Calculated properties

Task: estimate the DFT (r2SCAN) result for the tetragonal strontium copper borate(101) surface [#140] (terminated by O over Cu).
Answer: surface energy 0.54 J/m2